* Ge–O bond cleavage by aqueous F⁻ in GeF3-OSiH3 (a cluster model of SiGe oxide), extra explicit waters: 3, etchant: 1 M, mechanism: associative: LC-ωPBE-D3(BJ)/SMD//B3LYP-D4 (remark: this method missed its lab check; no saddle was found, so a constrained structure stands in for it; in ωB97M-V/SMD it lies below a neighboring minimum, so is no barrier from that side) ΔG‡(TS1) vs. separated reactants (Ge–O formation + H transfer, 25 °C) 41.9 kJ/mol
* H3O⁺-mediated Si–O bond hydrolysis in Si(OH)3–OSi(OH)3 (SiO2 cluster model) in aqueous solution, 1 further explicit water, etchant at 1 mol/L, associative path: ωB97M-V/C-PCM//B3LYP-D4 (remark: this method missed its lab check; in ωB97M-V/SMD it lies below a neighboring minimum, so is no barrier from that side; with so few waters the separated reactants lie too high, so the etchant seems too reactive) ΔG‡(TS1) vs. separated reactants (Si–O formation + H transfer, 25 °C) 64.1 kJ/mol
* breaking of the Ge-O bond in a cluster model of GeO2, GeF3-OGe(OH)3, on reaction with F⁻ in the aqueous phase, extra explicit waters: 3, etchant: 1 M, mechanism: associative: r2SCAN-D4/SMD//B3LYP-D4 (remark: this method missed its lab check; no saddle was found, so a constrained structure stands in for it; in ωB97M-V/SMD it lies below a neighboring minimum, so is no barrier from that side) ΔG‡(TS1) vs. separated reactants (Ge–F formation, 25 °C) 2.8 kJ/mol
* reaction in water of the HF2⁻ anion with the silicon nitride model compound SiF3-NHSiH3 to break the Si–N bond, extra explicit waters: 3, etchant: 1 M, mechanism: associative: PBE0-D3(BJ)/SMD//B3LYP-D4 (remark: this method missed its lab check; the vibrations don't confirm a saddle) ΔG‡(TS1) vs. separated reactants (Si–F formation, 25 °C) 26.5 kJ/mol
* aqueous cleavage of the Si-O bond of SiF2-O in the ring SiF2O(SiH2O) (a cluster model of strained SiO2) by water, associative route in pure H₂O, 3 explicit waters in addition to the reactants: LC-ωPBE-D3(BJ)/SMD//B3LYP-D4 (remark: this method missed its lab check; no saddle was found, so a constrained structure stands in for it; in ωB97M-V/SMD it lies below a neighboring minimum, so is no barrier from that side) ΔG‡(TS1) vs. separated reactants (Si–O formation, 25 °C) 25.7 kJ/mol
* cleavage of the Si–Si bond in the Si cluster model SiH2F-SiH3 by aqueous HF2⁻, extra explicit waters: 3, etchant: 1 M, mechanism: associative: r2SCAN-D4/SMD//B3LYP-D4 (remark: this method missed its lab check; no saddle was found, so a constrained structure stands in for it) ΔG‡(TS1) vs. separated reactants (Si–F formation, 25 °C) 28.5 kJ/mol
* the aqueous cleavage of the Si-Si bond of Si(OSiH3)(SiH3)2-SiH3 (a cluster model of silicon under its native oxide) by OH⁻, 3 further explicit waters, etchant at 1 mol/L, associative path: ωB97M-V/SMD//B3LYP-D4 (remark: this method missed its lab check; in ωB97M-V/SMD it lies below a neighboring minimum, so is no barrier from that side) ΔG‡(TS1) vs. separated reactants (Si–O formation + H transfer, 25 °C) 30.5 kJ/mol, G(TS3, H transfer) − G(isolated reactants) at 25 °C 5.1 kJ/mol
* aqueous cleavage of the Si-O bond of Si(OH)2-O in the ring Si(OH)2O(Si(OH)2O) (a cluster model of strained SiO2) by H3PO4, extra explicit waters: 3, etchant: 1 M, mechanism: associative: PBE0-D3(BJ)/SMD//B3LYP-D4 (remark: this method missed its lab check; in ωB97M-V/SMD it lies below a neighboring minimum, so is no barrier from that side; a structure keeps a stray imaginary mode) ΔG‡(TS1) vs. separated reactants (Si–O formation, 25 °C) 14.2 kJ/mol
* aqueous cleavage of the Si-H bond of SiH-H on an edge of a ten-atom cage cut from silicon and capped with H, as on a (100) face (a cluster model of silicon) by HF2⁻, extra explicit waters: 3, etchant: 1 M, mechanism: associative: ωB97M-V/SMD//B3LYP-D4 (remark: this method missed its lab check; a structure keeps a stray imaginary mode; the vibrations don't confirm a saddle) ΔG‡(TS1) vs. separated reactants (Si–F formation, 25 °C) 96.2 kJ/mol
* Ge–Ge bond scission in the Ge model cluster GeHF2–GeH3 by F⁻(aq), extra explicit waters: 3, etchant: 1 M, mechanism: associative: r2SCAN-D4/SMD//B3LYP-D4 (remark: this method missed its lab check; no saddle was found, so a constrained structure stands in for it; in ωB97M-V/SMD it lies below a neighboring minimum, so is no barrier from that side) ΔG‡(TS1) vs. separated reactants (Ge–F formation, 25 °C) 31.4 kJ/mol
* aqueous etch step in which water breaks the Si-H bond of SiGe (modeled as the cluster Si(GeH3)2F-H), associative route in pure H₂O, 3 explicit waters in addition to the reactants: ωB97M-V/C-PCM//B3LYP-D4 (remark: this method missed its lab check; in ωB97M-V/SMD it lies below a neighboring minimum, so is no barrier from that side) first transition-state Gibbs energy referenced to infinitely separated reactants (silicon–oxygen bond formation and 2 hydrogen transfers, 25 °C) 69.3 kJ/mol
* aqueous cleavage of the Si-O bond of Si(OH)3-OH by H2O2 (keeping its O-O bond), extra explicit waters: 3, etchant: 1 M, mechanism: associative: ωB97M-V/C-PCM//B3LYP-D4 (remark: this method missed its lab check; in ωB97M-V/SMD it lies below a neighboring minimum, so is no barrier from that side) ΔG‡(TS1) vs. separated reactants (Si–O formation + H transfer, 25 °C) 73.6 kJ/mol, Gibbs free energy of the second transition state (H transfer) relative to the separated reactants at 25 °C 72.3 kJ/mol
* the aqueous cleavage of the B-O bond of B(OH)2-OSi(OH)3 (a cluster model of borosilicate glass) by H2O2 (keeping its O-O bond), 3 further explicit waters, etchant at 1 mol/L, associative path: r2SCAN-D4/SMD//B3LYP-D4 (remark: this method missed its lab check; in ωB97M-V/SMD it lies below a neighboring minimum, so is no barrier from that side) ΔG‡(TS1) vs. separated reactants (B–O formation + H transfer, 25 °C) 31.3 kJ/mol
* etch reaction of Si(SiH3)F2-SiH3 with NH4⁺/F⁻ (silicon cluster model, Si-Si bond breaking, aqueous), with 3 extra water molecules treated explicitly, 1 mol L⁻¹ preassembled etchant, via an associative pathway: r2SCAN-D4/SMD//B3LYP-D4 (remark: this method missed its lab check; no saddle was found, so a constrained structure stands in for it) ΔG‡(TS1) vs. separated reactants (Si–F formation, 25 °C) 24.9 kJ/mol
* aqueous oxidation of the Si-Si bond of Si(OH)-Si at a corner of a ten-atom cage cut from silicon and capped with H, as on a (111) face (a cluster model of silicon) by H2O2, 3 additional explicit water molecules, 1 M etchant, stepwise oxidation: ωB97M-V/C-PCM//B3LYP-D4 (remark: this method missed its lab check; in ωB97M-V/SMD it lies below a neighboring minimum, so is no barrier from that side) ΔG‡(TS1) vs. separated reactants (Si–O formation + H transfer, 25 °C) 83.8 kJ/mol
* wet-chemical oxidation of the Ge–Ge bond in the germanium model GeH(OH)2-GeH3 with aqueous H2O2 as the oxidant, 3 additional explicit water molecules, 1 M etchant, stepwise oxidation: ωB97M-V/SMD//B3LYP-D4 (remark: this method missed its lab check; in ωB97M-V/SMD it lies below a neighboring minimum, so is no barrier from that side) first transition-state Gibbs energy referenced to infinitely separated reactants (germanium–oxygen bond formation and 2 hydrogen transfers, 25 °C) 85.8 kJ/mol
* the aqueous cleavage of the Si-O bond of Si(CH3)2-O in the ring Si(CH3)2O(SiH2O)2 (a cluster model of a low-k organosilicate) by HF, 3 further explicit waters, etchant at 1 mol/L, associative path: ωB97M-V/C-PCM//B3LYP-D4 (remark: this method missed its lab check; in ωB97M-V/SMD it lies below a neighboring minimum, so is no barrier from that side) first transition-state Gibbs energy referenced to infinitely separated reactants (silicon–fluorine bond formation and 2 hydrogen transfers, 25 °C) 93.5 kJ/mol, free energy of the second transition state (Si–O bond breaking and 2 hydrogen transfers) with respect to the isolated reactants at 25 °C 98.3 kJ/mol
* Si-N hydrolysis in SiF3-N(SiH3)2 (SiN cluster model, aqueous, ethylenediamine-assisted), extra explicit waters: 3, etchant: 1 M, mechanism: associative: r2SCAN-D4/SMD//B3LYP-D4 (remark: this method missed its lab check; no saddle was found, so a constrained structure stands in for it) ΔG‡(TS1) vs. separated reactants (Si–O formation, 25 °C) 26.8 kJ/mol
* oxidation of the Si-Si linkage in Si(OH)2F-SiH3 (a molecular model of silicon) in aqueous media with H2O2 as the oxidant, 3 additional explicit water molecules, 1 M etchant, stepwise oxidation: PBE0-D3(BJ)/SMD//B3LYP-D4 (remark: this method missed its lab check; in ωB97M-V/SMD it lies below a neighboring minimum, so is no barrier from that side) ΔG‡(TS1) vs. separated reactants (Si–O formation + H transfer, 25 °C) 44.2 kJ/mol
* the aqueous cleavage of the Si-C bond of SiF3-CH3 (a cluster model of a low-k organosilicate) by F⁻, 4 further explicit waters, etchant at 1 mol/L, associative path: ωB97M-V/SMD//B3LYP-D4 (remark: this method missed its lab check; no saddle was found, so a constrained structure stands in for it; in ωB97M-V/SMD it lies below a neighboring minimum, so is no barrier from that side) ΔG‡(TS1) vs. separated reactants (Si–F formation, 25 °C) 28.4 kJ/mol
* Ge(GeH3)2F-GeH3 + HO2⁻ reaction (aqueous Ge-Ge oxidation, cluster model of Ge), 3 additional explicit water molecules, 1 M etchant, stepwise oxidation: r2SCAN-D4/SMD//B3LYP-D4 (remark: this method missed its lab check; no saddle was found, so a constrained structure stands in for it; in ωB97M-V/SMD it lies below a neighboring minimum, so is no barrier from that side) ΔG‡(TS1) vs. separated reactants (Ge–O formation, 25 °C) 17.2 kJ/mol
* acid hydrolysis of the Si–N bond in the silicon nitride cluster model Si(NH2)F2-NH2 by H3O⁺ in aqueous solution, extra explicit waters: 3, etchant: 1 M, mechanism: associative: LC-ωPBE-D3(BJ)/SMD//B3LYP-D4 (remark: this method missed its lab check; no saddle was found, so a constrained structure stands in for it; in ωB97M-V/SMD it lies below a neighboring minimum, so is no barrier from that side) ΔG‡(TS1) vs. separated reactants (Si–O formation, 25 °C) 30.5 kJ/mol
* cleavage of the Si–O bond in Si(CH3)3-OSiH3, a molecular model of low-k organosilicate glass, by aqueous HF, extra explicit waters: 3, etchant: 1 M, mechanism: associative: ωB97M-V/C-PCM//B3LYP-D4 (remark: this method missed its lab check; in ωB97M-V/SMD it lies below a neighboring minimum, so is no barrier from that side) first transition-state Gibbs energy referenced to infinitely separated reactants (silicon–fluorine bond formation and 2 hydrogen transfers, 25 °C) 120.4 kJ/mol, free energy of the second transition state (Si–O bond breaking and 2 hydrogen transfers) with respect to the isolated reactants at 25 °C 117.5 kJ/mol
* the aqueous cleavage of the Si-Si bond of Si(SiH3)2F-SiH3 (a cluster model of silicon) by OH⁻, 3 further explicit waters, etchant at 1 mol/L, associative path: LC-ωPBE-D3(BJ)/SMD//B3LYP-D4 (remark: this method missed its lab check; in ωB97M-V/SMD it lies below a neighboring minimum, so is no barrier from that side) ΔG‡(TS1) vs. separated reactants (Si–O formation + H transfer, 25 °C) 19.3 kJ/mol
* the aqueous cleavage of the Ge-H bond of GeH(SiH3)F-H (a cluster model of SiGe) by OH⁻, 3 further explicit waters, etchant at 1 mol/L, associative path: PBE0-D3(BJ)/SMD//B3LYP-D4 (remark: this method missed its lab check; no saddle was found, so a constrained structure stands in for it) ΔG‡(TS1) vs. separated reactants (Ge–O formation, 25 °C) 39.8 kJ/mol
* Ga-Sb bond oxidation in an aqueous medium with H2O2 as the oxidizing agent (GaSb represented by a GaCl2(H2O)-SbH2 cluster), 3 additional explicit water molecules, 1 M etchant, stepwise oxidation: ωB97M-V/SMD//B3LYP-D4 (remark: this method missed its lab check; probably too high, as this functional overestimates saddles with a long O-O bond; includes the metal's uptake of water; the metal may hold too few waters) Gibbs energy of the first transition state relative to the separated reactants (Sb-O forms, O-O breaks and 4 H transfers, 25 °C) 111.2 kJ/mol
* the aqueous cleavage of the Ge-O bond of Ge(OH)3-OGe(OH)3 (a cluster model of GeO2) by acid hydrolysis with H3O⁺, 3 further explicit waters, etchant at 1 mol/L, associative path: LC-ωPBE-D3(BJ)/SMD//B3LYP-D4 (remark: this method missed its lab check; in ωB97M-V/SMD it lies below a neighboring minimum, so is no barrier from that side; probably too high, as the hydronium must stay beside the bond) ΔG‡(TS1) vs. separated reactants (Ge–O formation, 25 °C) 40.6 kJ/mol, Gibbs free energy of the second transition state (H transfer) relative to the separated reactants at 25 °C 50.1 kJ/mol
* the aqueous cleavage of the Si-N bond of Si(OH)3-NHSiF3 (a cluster model of silicon nitride) by water, 3 further explicit waters, in pure water, associative path: PBE0-D3(BJ)/SMD//B3LYP-D4 (remark: this method missed its lab check; in ωB97M-V/SMD it lies below a neighboring minimum, so is no barrier from that side) first transition-state Gibbs energy referenced to infinitely separated reactants (silicon–oxygen bond formation and 2 hydrogen transfers, 25 °C) 75.2 kJ/mol
* the aqueous cleavage of the Si-O bond of Si(OSiH3)2F-OSiH3 (a cluster model of SiO2) by HCl, 3 further explicit waters, etchant at 1 mol/L, its parts already together, associative path: LC-ωPBE-D3(BJ)/SMD//B3LYP-D4 (remark: this method missed its lab check; in ωB97M-V/SMD it lies below a neighboring minimum, so is no barrier from that side) ΔG‡(TS1) vs. separated reactants (Si–Cl formation, 25 °C) 77.3 kJ/mol
* aqueous cleavage of the Si-Ge bond of Si(OSiH3)2(GeH3)-GeH3 (a cluster model of SiGe under its native oxide) by F⁻, extra explicit waters: 3, etchant: 1 M, mechanism: associative: LC-ωPBE-D3(BJ)/SMD//B3LYP-D4 (remark: this method missed its lab check; in ωB97M-V/SMD it lies below a neighboring minimum, so is no barrier from that side) ΔG‡(TS1) vs. separated reactants (Si–F formation, 25 °C) 43.6 kJ/mol, Gibbs energy of the third activated complex (Si-O bond forming) minus the summed Gibbs energies of the individual reactants at 25 °C 66.6 kJ/mol, ΔG_TS4 relative to the sum of the isolated reactants (H transfer, T = 25 °C) 56.0 kJ/mol
* the aqueous cleavage of the Si-N bond of Si(NH2)2F-N(SiH3)2 (a cluster model of silicon nitride) by water, 3 further explicit waters, in pure water, associative path: ωB97M-V/SMD//B3LYP-D4 (remark: this method missed its lab check; in ωB97M-V/SMD it lies below a neighboring minimum, so is no barrier from that side) ΔG‡(TS1) vs. separated reactants (Si–O formation, 25 °C) 44.9 kJ/mol, G_rel (TS5, H transfer, 25 °C, zero at separated reactants) 20.7 kJ/mol, Gibbs energy of the seventh transition state relative to the separated reactants (Si-N breaks, 25 °C) 16.3 kJ/mol
* cleavage by aqueous HCl of the Ti–N bond in a Ti(OH)3-NHTi(OH)3 cluster modeling the oxidized surface of titanium nitride, pathway with the new ligand coordinating to the metal first, 3 additional explicit waters, preformed etchant complex at 1 mol/L: r2SCAN-D4/SMD//B3LYP-D4 (remark: this method missed its lab check; in ωB97M-V/SMD it lies below a neighboring minimum, so is no barrier from that side; includes the metal's uptake of water; the metal may hold too few waters; forms with a further bridge, which can be much lower, were left out) ΔG‡(TS1) vs. separated reactants (Ti–Cl formation, 25 °C) -42.6 kJ/mol